DFT results

| crystal | space group | method | average distance from La to its 6 nearest neighbors [Å] |
|---|---|---|---|
| monoclinic CaLaCuSe3 | #11 | HSE06 | 2.989 |